YAuO₂ in R3̄m; MACE-MPA-0 (machine-learned potential); bulk modulus 118 GPa
RbLiRuF6 in P312; SevenNet-0 (machine-learned potential); bulk modulus 27 GPa
chalcopyrite AgGaSe2 in I-42d; PBEsol; bulk modulus 62 GPa [expt.: bulk modulus = 59.8 GPa (chalcopyrite)]
ordered Zr₁.₅Ti₂.₅AuAg in Imm2; PET-OMat-S (machine-learned potential); bulk modulus 109 GPa
ordered Ba₀.₅Sr₀.₅Al₂Ge₂ in Cmmm; r²SCAN (remark: doubtful: it relaxed to a cell whose proportions differ from the given one's by over 8%); bulk modulus 51 GPa
ZrTiV₃Ir in R3m; PET-MAD-S 1.6 (machine-learned potential); bulk modulus 152 GPa
Sc3MnCu2Pb3 in Amm2; PET-OMat-S (machine-learned potential); bulk modulus 75 GPa
LiLuTe₂ in P3̄m1; PBEsol; bulk modulus 36 GPa
Hf₃Pd₅ in P4/mmm; PBEsol; bulk modulus 177 GPa
TaNb₄V₂N₇ in P6̄m2; PET-OMat-S (machine-learned potential); bulk modulus 317 GPa
Ta3Nb4CN6 in P3m1; PET-OMat-S (machine-learned potential); bulk modulus 320 GPa
ScHfZrZn₃ in I4/mmm; PET-MAD-S 1.6 (machine-learned potential); bulk modulus 95 GPa
ScGa₂F₉ in P3̄m1; r²SCAN (remark: doubtful: two programs disagree under PBEsol); bulk modulus 117 GPa
Mn2Fe9Co in P-6m2; SevenNet-l3i5 (machine-learned potential) (remark: not the ground state); bulk modulus 297 GPa
Ca₂CoCuO₄ in Cmmm; PET-OMat-S (machine-learned potential); bulk modulus 112 GPa
Ga₃Al₄N₇ in R3̄m; PBEsol; bulk modulus 251 GPa
Sr2UNiO6 in Fm-3m; PBEsol+U; bulk modulus 138 GPa
BaIrRhB2 in I-4m2; SevenNet-l3i5 (machine-learned potential); bulk modulus 91 GPa
V₂TiMoO₈ in Cmm2; PBEsol; bulk modulus 227 GPa
Sc₃Pd₂Cu in P4/mmm; SevenNet-l3i5 (machine-learned potential); bulk modulus 105 GPa
Ba₄SrCaO₆ in C2/m; r²SCAN; bulk modulus 81 GPa
Sc₂HfCu in P4/mmm; PET-OMAD-S (machine-learned potential); bulk modulus 79 GPa
Sr6ZrO8 in Fm-3m; r²SCAN; bulk modulus 93 GPa
LaIr2SiGe in I212121; PET-MAD-S 1.6 (machine-learned potential); bulk modulus 135 GPa